DFT results

ordered PtSe0.25S1.75, neutral Se_S (site 3 of 3) in a sheet, 36-atom simulation cell
functional: DFT-HSE06
remark: doubtful
ionization energy: 6.9 eV

(001) AlPO4 surface in P2_1, monoclinic, 4.5 Å thin film
functional: HSE06@PBE
ionization energy: 9.6 eV

(110) zinc-blende SnC surface in F-43m, cubic, H-terminated 8.9 Å slab
functional: DFT (LDA)
ionization energy: 4.7 eV

CuCl in P4_2/ncm, tetragonal, isolated sheet, 3 ML
functional: DFT (LDA)
ionization energy: 6.1 eV

3R-MoSe2, isolated sheet, 4 ML
functional: r2SCAN+D3(BJ)
remark: doubtful
ionization energy: 5.1 eV

orthorhombic MgSiN2 in Pna21, (010) surface, 6.5 Å film
functional: DFT-PBE
ionization energy: 5.4 eV

Ge2Sb4SeTe7 in Cm, monoclinic, isolated sheet, 1-layer-thick film
functional: r2SCAN+rVV10
remark: doubtful
ionization energy: 4.6 eV

BN in Fmm2, orthorhombic, isolated sheet, 5 ML
functional: DFT (LDA)
ionization energy: 6.2 eV

(11-20) ordered HgSe0.4Te0.6 surface in R3m, rhombohedral, 9.2 Å thin film
functional: DFT-PBE
ionization energy: 5.1 eV

Bi3SbS6, isolated sheet
functional: AM05
remark: doubtful
ionization energy: 5.3 eV

HfSSe in Cm, monoclinic, isolated sheet, 1-layer-thick film
functional: PBE+D3(BJ)
ionization energy: 5.8 eV

(010) Al2Se3 surface in Cc, monoclinic, 13.4 Å thin film
functional: PBE0@PBE
ionization energy: 7.1 eV